First-principles data

1. hexagonal Mo₄N₃ in #194, (101̄0) surface: r2SCAN E_surf 2.44 J m⁻²
2. orthorhombic LiSrGe₂ in #62, (001) surface: r2SCAN E_surf 0.44 J m⁻²
3. tetragonal SmPt₂Si₂ in #129, (112) surface: r2SCAN E_surf 1.34 J m⁻²
4. Pb2ZrTiO6 in P4mm, (001) surface: r2SCAN E_surf 0.72 J m⁻²
5. tetragonal Ta₂Si in #140, (321) surface: r2SCAN E_surf 2.91 J m⁻²
6. hexagonal BaIr₂In₃ in #191, (202̄1) surface: r2SCAN+rVV10 E_surf 0.99 J m⁻²
7. tetragonal Sc₅Te₄ in #87, (310) surface: r2SCAN E_surf 0.48 J m⁻²
8. HfNi2Al5 in I4/mmm, (101) surface, no spin: r2SCAN E_surf 1.84 J m⁻²
9. gamma TiAl, (101) surface: r2SCAN E_surf 1.68 J m⁻²
10. monoclinic SrLaNiRuO₆ in #7, (001) surface: r2SCAN (remark: may be polar) E_surf 1.46 J m⁻²
11. PdSe in P42/mbc, (100) surface: r2SCAN E_surf 0.70 J m⁻²
12. monoclinic K₂Ti₂O₅ in #12, (110) surface: r2SCAN E_surf 0.58 J m⁻²
13. orthorhombic ThSi in #62, (010) surface: PBEsol E_surf 1.34 J m⁻²
14. monoclinic Th₃Bi₂N₂ in #12, (111) surface: r2SCAN E_surf 0.77 J m⁻²
15. rhombohedral RbK₂Au₃Sb₂ in #166, (0001) surface: r2SCAN+rVV10 E_surf 0.33 J m⁻²
16. nickeline (NiAs), (101̄1) surface, treated as non-magnetic: r2SCAN E_surf 0.89 J m⁻²
17. orthorhombic KBaPS₄ in #62, (101) surface: r2SCAN E_surf 0.22 J m⁻²
18. tetragonal La₂Ni₄AlSi₃ in #115, (100) surface, treated as non-magnetic: r2SCAN E_surf 1.47 J m⁻²
19. orthorhombic LaCo₂GeN in #63, (132) surface: r2SCAN E_surf 1.36 J m⁻²
20. cubic Ga₈Sb₇P in #216, (100) surface: r2SCAN E_surf 0.78 J m⁻²
21. tetragonal NdFe₄B₄ in #86, (100) surface: r2SCAN E_surf 2.06 J m⁻²
22. La3SbN2 in Pmmn, (101) surface: r2SCAN+rVV10 E_surf 0.97 J m⁻²
23. RbNi2In9 in P6/mmm, (11-21) surface, no spin: r2SCAN E_surf 0.56 J m⁻²
24. Th2Cu2Sn in Cmmm, (061) surface: r2SCAN+rVV10 E_surf 1.48 J m⁻²
25. Tb3Cu4Sn4 in Immm, (001) surface: r2SCAN+rVV10 E_surf 1.52 J m⁻²
26. triclinic HfZrO₄ in #2, (110) surface: r2SCAN+rVV10 E_surf 1.76 J m⁻²
27. tetragonal GdNi₂P₂ in #139, (102) surface: r2SCAN E_surf 1.25 J m⁻²
28. murdochite-type Ni6MnO8 in Fm-3m, (311) surface: r2SCAN (remark: may be polar) E_surf 1.74 J m⁻²
29. tetragonal Mg₂AgCd₈ in #123, (102) surface: r2SCAN E_surf 0.65 J m⁻²
30. orthorhombic Sm₂Ir₃Ge₅ in #72, (101) surface: r2SCAN E_surf 1.20 J m⁻²
31. tetragonal Fe₄CoAl in #123, (110) surface: r2SCAN E_surf 2.25 J m⁻²
32. tetragonal Ag₂CdGeTe₄ in #82, (001) surface: r2SCAN E_surf 0.36 J m⁻²